Ni3CuO4 in Cmmm, 300 K by r2SCAN+U => lattice thermal conductivity 17 W/(m K), isotopically pure lattice thermal conductivity 17 W/(m K), lattice thermal conductivity in 100 nm grains 9.3 W/(m K), lattice thermal diffusivity 4.6 mm²/s, isochoric heat capacity 3.65 MJ/(m³ K), heat capacity weighted anharmonic linewidth percent of frequency 2.0
HfIn2MgO6 in R3, 600 K by r2SCAN => lattice thermal conductivity 3.6 W/(m K), isotopically pure lattice thermal conductivity 3.7 W/(m K), lattice thermal conductivity in 100 nm grains 2.5 W/(m K), lattice thermal diffusivity 1.1 mm²/s, isochoric heat capacity 3.20 MJ/(m³ K), heat capacity weighted anharmonic linewidth percent of frequency 4.4
c-BN, 300 K by r2SCAN => lattice thermal conductivity 850 W/(m K), isotopically pure lattice thermal conductivity 1900 W/(m K), lattice thermal conductivity in 100 nm grains 220 W/(m K), lattice thermal diffusivity 380 mm²/s, isochoric heat capacity 2.25 MJ/(m³ K), heat capacity weighted anharmonic linewidth percent of frequency 0.042 [expt.: thermal conductivity 6 W/(cm K), or 600 W/(m K) (cubic, polycrystal)]
HfVO4 in P2/c, at 300 K by r2SCAN+U => lattice thermal conductivity (a) 9.2 W/(m K), lattice thermal conductivity (b) 5.9 W/(m K), lattice thermal conductivity (c) 9.3 W/(m K)
Sr2FeRhO6 in R-3, at 300 K by r2SCAN+U => lattice thermal conductivity 2.7 W/(m K), isotopically pure lattice thermal conductivity 2.7 W/(m K), lattice thermal conductivity in 100 nm grains 2.5 W/(m K), lattice thermal diffusivity 0.94 mm²/s, isochoric heat capacity 2.82 MJ/(m³ K), heat capacity weighted anharmonic linewidth percent of frequency 4.0
Sm4Si2O7S3 in I41/amd, at 600 K by r2SCAN => lattice thermal conductivity (a) 1.1 W/(m K), lattice thermal conductivity (b) 1.1 W/(m K), lattice thermal conductivity (c) 0.85 W/(m K)
BiSiSe3 in R-3, 600 K by r2SCAN+rVV10 => lattice thermal conductivity 1.3 W/(m K), isotopically pure lattice thermal conductivity 1.3 W/(m K), lattice thermal conductivity in 100 nm grains 0.99 W/(m K), lattice thermal diffusivity 0.90 mm²/s, isochoric heat capacity 1.48 MJ/(m³ K), heat capacity weighted anharmonic linewidth percent of frequency 4.7
VZnSiO5 in P-1, 300 K by r2SCAN+U => lattice thermal conductivity (a) 4.4 W/(m K), lattice thermal conductivity (b) 4.4 W/(m K), lattice thermal conductivity (c) 4.3 W/(m K)
ScCrO3 in Pnma, at 600 K by r2SCAN+U => lattice thermal conductivity (a) 3.7 W/(m K), lattice thermal conductivity (b) 3.2 W/(m K), lattice thermal conductivity (c) 2.9 W/(m K)
SnSe in I4/m, at 300 K by r2SCAN+rVV10 => lattice thermal conductivity 1.2 W/(m K), isotopically pure lattice thermal conductivity 1.2 W/(m K), lattice thermal conductivity in 100 nm grains 1.0 W/(m K), lattice thermal diffusivity 0.99 mm²/s, isochoric heat capacity 1.24 MJ/(m³ K), heat capacity weighted anharmonic linewidth percent of frequency 3.4 [expt.: SnSe (Pnma): thermal conductivity 1.8 W/(m K) (single crystal, 298 K, lattice part, near-stoichiometric crystal)]
MgCaSi in Pnma, 600 K by r2SCAN => lattice thermal conductivity 2.8 W/(m K), isotopically pure lattice thermal conductivity 2.9 W/(m K), lattice thermal conductivity in 100 nm grains 2.4 W/(m K), lattice thermal diffusivity 1.6 mm²/s, isochoric heat capacity 1.78 MJ/(m³ K), heat capacity weighted anharmonic linewidth percent of frequency 2.4
Be4TeO7 in F-43m, 600 K by r2SCAN => lattice thermal conductivity 26 W/(m K), isotopically pure lattice thermal conductivity 27 W/(m K), lattice thermal conductivity in 100 nm grains 17 W/(m K), lattice thermal diffusivity 6.8 mm²/s, isochoric heat capacity 3.86 MJ/(m³ K), heat capacity weighted anharmonic linewidth percent of frequency 0.94
VGaMg2O6 in R3, 300 K by r2SCAN => lattice thermal conductivity 4.0 W/(m K), isotopically pure lattice thermal conductivity 4.0 W/(m K), lattice thermal conductivity in 100 nm grains 3.1 W/(m K), lattice thermal diffusivity 1.3 mm²/s, isochoric heat capacity 3.03 MJ/(m³ K), heat capacity weighted anharmonic linewidth percent of frequency 2.6
BaP in Pbca, at 300 K by r2SCAN+rVV10 => lattice thermal conductivity (a) 3.0 W/(m K), lattice thermal conductivity (b) 2.6 W/(m K), lattice thermal conductivity (c) 1.5 W/(m K)
AlHf3N in Cmcm, 600 K by r2SCAN (remark: metallic, and in good metals electrons carry most of the heat; by r2SCAN, their part is 24 W/(m K) at 300 K; the lattice part leaves out scattering by electrons, so may be too high) => lattice thermal conductivity (a) 11 W/(m K), lattice thermal conductivity (b) 6.0 W/(m K), lattice thermal conductivity (c) 9.3 W/(m K)
Ca3N2 in C2/m, at 300 K by r2SCAN => lattice thermal conductivity 3.0 W/(m K), isotopically pure lattice thermal conductivity 3.0 W/(m K), lattice thermal conductivity in 100 nm grains 2.6 W/(m K), lattice thermal diffusivity 1.4 mm²/s, isochoric heat capacity 2.08 MJ/(m³ K), heat capacity weighted anharmonic linewidth percent of frequency 4.2
RhTbO3 in Pnma, 600 K by r2SCAN => lattice thermal conductivity (a) 3.0 W/(m K), lattice thermal conductivity (b) 2.6 W/(m K), lattice thermal conductivity (c) 2.5 W/(m K)
CsEuAsS3 in P21/c, at 300 K by r2SCAN+rVV10 => lattice thermal conductivity 0.39 W/(m K), isotopically pure lattice thermal conductivity 0.39 W/(m K), lattice thermal conductivity in 100 nm grains 0.36 W/(m K), lattice thermal diffusivity 0.28 mm²/s, isochoric heat capacity 1.40 MJ/(m³ K), heat capacity weighted anharmonic linewidth percent of frequency 5.3
NiCr2Se4 in C2/m, at 600 K by r2SCAN => lattice thermal conductivity 2.2 W/(m K), isotopically pure lattice thermal conductivity 2.2 W/(m K), lattice thermal conductivity in 100 nm grains 1.9 W/(m K), lattice thermal diffusivity 1.0 mm²/s, isochoric heat capacity 2.17 MJ/(m³ K), heat capacity weighted anharmonic linewidth percent of frequency 3.2
GaVO4 in C2/m, at 300 K by r2SCAN => lattice thermal conductivity (a) 4.4 W/(m K), lattice thermal conductivity (b) 7.3 W/(m K), lattice thermal conductivity (c) 4.0 W/(m K)
Sm2SiO4Te in Pbcm, 300 K by r2SCAN => lattice thermal conductivity 2.7 W/(m K), isotopically pure lattice thermal conductivity 2.8 W/(m K), lattice thermal conductivity in 100 nm grains 2.1 W/(m K), lattice thermal diffusivity 1.3 mm²/s, isochoric heat capacity 2.06 MJ/(m³ K), heat capacity weighted anharmonic linewidth percent of frequency 1.7
RhSeF in P3m1, 300 K by r2SCAN+rVV10 => lattice thermal conductivity (a) 26 W/(m K), lattice thermal conductivity (b) 26 W/(m K), lattice thermal conductivity (c) 3.0 W/(m K)
In2ScFeO6 in R3, 300 K by r2SCAN+U => lattice thermal conductivity 11 W/(m K), isotopically pure lattice thermal conductivity 11 W/(m K), lattice thermal conductivity in 100 nm grains 6.0 W/(m K), lattice thermal diffusivity 4.1 mm²/s, isochoric heat capacity 2.76 MJ/(m³ K), heat capacity weighted anharmonic linewidth percent of frequency 1.9
NiSrSi2O6 in C2/c, 300 K by r2SCAN+U => lattice thermal conductivity 6.1 W/(m K), isotopically pure lattice thermal conductivity 6.1 W/(m K), lattice thermal conductivity in 100 nm grains 4.3 W/(m K), lattice thermal diffusivity 2.5 mm²/s, isochoric heat capacity 2.46 MJ/(m³ K), heat capacity weighted anharmonic linewidth percent of frequency 1.5
BaGeN2 in Cmce, at 600 K by r2SCAN => lattice thermal conductivity (a) 2.4 W/(m K), lattice thermal conductivity (b) 1.0 W/(m K), lattice thermal conductivity (c) 2.2 W/(m K)
Ga2NiCl8 in C2/c, 300 K by r2SCAN+U+rVV10 => lattice thermal conductivity 0.89 W/(m K), isotopically pure lattice thermal conductivity 0.90 W/(m K), lattice thermal conductivity in 100 nm grains 0.77 W/(m K), lattice thermal diffusivity 0.58 mm²/s, isochoric heat capacity 1.55 MJ/(m³ K), heat capacity weighted anharmonic linewidth percent of frequency 3.1
MnZn2CuSe4 in I-42m, 300 K by r2SCAN (remark: metallic, and in good metals electrons carry most of the heat; the lattice part leaves out scattering by electrons, so may be too high) => lattice thermal conductivity 9.4 W/(m K), isotopically pure lattice thermal conductivity 9.6 W/(m K), lattice thermal conductivity in 100 nm grains 4.5 W/(m K), lattice thermal diffusivity 5.3 mm²/s, isochoric heat capacity 1.75 MJ/(m³ K), heat capacity weighted anharmonic linewidth percent of frequency 1.5
BaB4Se7 in Pmn21, 300 K by r2SCAN => lattice thermal conductivity (a) 2.6 W/(m K), lattice thermal conductivity (b) 3.7 W/(m K), lattice thermal conductivity (c) 4.1 W/(m K)
La2MgGeO6 in R-3, at 600 K by r2SCAN => lattice thermal conductivity 1.8 W/(m K), isotopically pure lattice thermal conductivity 1.8 W/(m K), lattice thermal conductivity in 100 nm grains 1.7 W/(m K), lattice thermal diffusivity 0.54 mm²/s, isochoric heat capacity 3.30 MJ/(m³ K), heat capacity weighted anharmonic linewidth percent of frequency 6.7
Cu2SrO2 in I41/amd, 300 K by r2SCAN => lattice thermal conductivity (a) 2.5 W/(m K), lattice thermal conductivity (b) 2.5 W/(m K), lattice thermal conductivity (c) 2.8 W/(m K)
Sc2MnMg2S6 in C2/m, 600 K by r2SCAN => lattice thermal conductivity 1.6 W/(m K), isotopically pure lattice thermal conductivity 1.6 W/(m K), lattice thermal conductivity in 100 nm grains 1.3 W/(m K), lattice thermal diffusivity 0.75 mm²/s, isochoric heat capacity 2.08 MJ/(m³ K), heat capacity weighted anharmonic linewidth percent of frequency 7.6
BiS2 in C2/m, 300 K by r2SCAN+rVV10 => lattice thermal conductivity (a) 1.7 W/(m K), lattice thermal conductivity (b) 2.5 W/(m K), lattice thermal conductivity (c) 1.1 W/(m K)